DFT results

Q: What does DFT-HSE06 give for H_i in amorphous InGaZnO4 with a low mass density of 5.24 g/cm³ (168-atom supercell, sample 7, EF at the CBM, referenced to ½H2) (remark: a learned potential made the glass; not checked against measurements)?
A: The formation energy at the most stable site (charge +1) is -1.08 eV and the formation energy at the most stable site (charge -1, counting only the hydride at -1) is 0.35 eV.

Task: estimate the DFT-HSE06 result for interstitial H in amorphous In-Sn oxide (In:Sn = 5:1) (155-atom sample no. 1, Fermi level at the conduction band minimum, against ½H2) (remark: a learned potential made the glass; not checked against measurements).
Answer: formation energy at the most stable site (charge +1) -1.79 eV and formation energy at the most stable site (charge -1, counting only the hydride at -1) 1.24 eV

Q: What does DD-PBE0 give for hydrogen interstitial defect in a-In-Si-O, In/Si = 5/1 (155-atom supercell, sample 6, EF at the CBM, referenced to ½H2) (remark: a learned potential made the glass; not checked against measurements; includes a lasting rearrangement of the glass)?
A: The formation energy at the most stable site (charge -1, as a hydroxyl beside two trapped electrons) is -0.84 eV.

Q: What does HSE06 (relaxed in HSE06) give for hydrogen interstitial defect in a-In-Ge-O, In/Ge = 5/1 (155-atom supercell, sample 2, EF at the CBM, referenced to ½H2) (remark: a learned potential made the glass; not checked against measurements)?
A: The formation energy at the most stable site (charge -1, counting only the hydride at -1) is 1.13 eV.

Task: estimate the HISS result for interstitial H in amorphous In-Ga-Zn oxide (In:Ga:Zn = 2:1:2) (161-atom sample no. 1, Fermi level at the conduction band minimum, against ½H2) (remark: a learned potential made the glass; not checked against measurements).
Answer: formation energy at the most stable site (charge +1) -0.82 eV and formation energy at the most stable site (charge -1, as a hydroxyl beside two trapped electrons) 0.20 eV

Q: What does DFT-HSE06 give for hydrogen interstitial defect in a-Sn-Zn-O, Sn/Zn = 1/1 (155-atom supercell, sample 6, EF at the CBM, referenced to ½H2) (remark: a learned potential made the glass; not checked against measurements)?
A: The formation energy at the most stable site (charge +1) is -1.23 eV and the formation energy at the most stable site (charge -1, counting only the hydride at -1) is 1.00 eV.

Task: estimate the DD-PBE0 result for interstitial H in non-crystalline SnO2 (156-atom supercell, sample 4, EF at the CBM, referenced to ½H2) (remark: a learned potential made the glass; not checked against measurements; includes a lasting rearrangement of the glass).
Answer: formation energy at the most stable site (charge -1, as a hydroxyl beside two trapped electrons) -1.19 eV

Q: What does DD-PBE0 give for hydrogen interstitial defect in a-Ga-Zn-O, Ga/Zn = 2/1 (168-atom supercell, sample 3, EF at the CBM, referenced to ½H2) (remark: a learned potential made the glass; not checked against measurements)?
A: The formation energy at the most stable site (charge -1, counting only the hydride at -1) is -0.35 eV.

Q: What does DFT-HSE06 give for hydrogen interstitial defect in a-In-W-O, In/W = 5/1 (165-atom supercell, sample 3, EF at the CBM, referenced to ½H2) (remark: a learned potential made the glass; not checked against measurements)?
A: The formation energy at the most stable site (charge +1) is -0.74 eV, the formation energy at the most stable site (charge -1, counting only the hydride at -1) is 0.40 eV and the formation energy at the most stable site (charge -1, as a hydroxyl beside two trapped electrons) is -0.61 eV.

Task: estimate the DD-PBE0 result for hydrogen interstitial (H_i) in a-In-W-Zn-O with In:W:Zn = 3:1:2 (155-atom supercell, sample 3, EF at the CBM, referenced to ½H2) (remark: a learned potential made the glass; not checked against measurements; includes a lasting rearrangement of the glass).
Answer: formation energy at the most stable site (charge -1, as a hydroxyl beside two trapped electrons) -0.89 eV

Task: estimate the DD-PBE0 result for interstitial H in amorphous In-Si oxide (In:Si = 14:1) (152-atom sample no. 4, Fermi level at the conduction band minimum, against ½H2) (remark: a learned potential made the glass; not checked against measurements).
Answer: formation energy at the most stable site (charge +1) -1.03 eV and formation energy at the most stable site (charge -1, counting only the hydride at -1) 1.21 eV

Q: What does HISS give for hydrogen interstitial (H_i) in a-In-Sn-Zn-O with In:Sn:Zn = 1:1:1 (150-atom supercell, sample 4, EF at the CBM, referenced to ½H2) (remark: a learned potential made the glass; not checked against measurements)?
A: The formation energy at the most stable site (charge +1) is -1.16 eV, the formation energy at the most stable site (charge -1, counting only the hydride at -1) is 0.73 eV and the formation energy at the most stable site (charge -1, as a hydroxyl beside two trapped electrons) is -0.31 eV.

Task: estimate the HSE06 (relaxed in HSE06) result for hydrogen interstitial (H_i) in a-In-Ga-Mg-O with In:Ga:Mg = 1:1:1 (154-atom supercell, sample 1, EF at the CBM, referenced to ½H2) (remark: a learned potential made the glass; not checked against measurements; corrected for the glass's own relaxation).
Answer: formation energy at the most stable site (charge +1) -0.82 eV

Q: What does DFT-HSE06 give for interstitial H in amorphous In2O3 (in cells of 150 atoms) (150-atom sample no. 3, Fermi level at the conduction band minimum, against ½H2) (remark: a learned potential made the glass; not checked against measurements)?
A: The formation energy at the most stable site (charge +1) is -1.66 eV and the formation energy at the most stable site (charge -1, counting only the hydride at -1) is 1.49 eV.